Simulation summary

Compound & Space group & Case & Functional & Remark & Magnetic moment [Bohr magnetons per atom] \\
\hline
CuNi$_4$Pt$_5$ & P4/mmm, No. 123 & - & LDA & - & 0.33 \\
FeNi2 & - & (001) film, about 9 Å thick, with Co for the outermost Fe & PBEsol & - & 1.22 \\
Al$_3$Co$_2$Rh & P4/mmm, No. 123 & (1 1 0) face, 4.1-Å-thick slab & HSEsol & - & 0.56 \\
Ga$_4$CuCo$_5$ & P4/mmm, No. 123 & - & HSEsol & - & 0.60 \\
Ni$_5$PtCo & R3m, No. 160 & - & OFR2 & - & 0.78 \\
Zn$_2$NiCo & Fm$\bar{3}$m, No. 225 & (1 1 0) face, 6.0-Å-thick slab & BEEF-vdW & - & 0.26 \\
Fe2Rh6B & Fm-3m & (111) surface, 17.9 Å film & HSE06 & - & 1.17 \\
RhIr$_2$Fe & Pmm2, No. 25 & (1 1 0) face, 6.5-Å-thick slab & PBEsol & not the ground state & 0.63 \\
Mn3N2 & - & (101) film, about 11 Å thick, with Fe for the outermost Mn & HSE03 & - & 1.80 \\
CoBr2 & P-3m1 & sheet, 1 layer & vdW-DF-cx+U+SOC & - & 1.00 \\
Mn3Pt4Ni4 & Immm & - & PBEsol & - & 0.86 \\
MnTi$_3$O$_8$ & Cm, No. 8 & - & PBEsol & - & 0.25 \\
VCl2I & Cmcm & - & rVV10 & - & 0.50 \\
LuGdO$_3$ & Pnma, No. 62 & (0 0 1) face, 5.6-Å-thick slab & HISS & - & 1.40 \\
MnFe3PtNi3 & P4mm & (110) surface, 3.7 Å film & HSE06 & - & 2.20 \\
CrBr$_2$ & P4$_2$/mnm, No. 136 & (0 0 1) face, 3.7-Å-thick slab & HISS & - & 1.33 \\